According to MACE-MPA-0 (machine-learned potential), tetragonal intermetallic TiNb₂ [I4/mmm] has a formation energy of 0.03 eV/atom.
At the GGA-PBEsol level, the (112̄0) surface of trigonal GaAl₂N₂P [P3m1] (film thickness 10.0 Å) shows an ionization potential (IP) of 4.51 eV.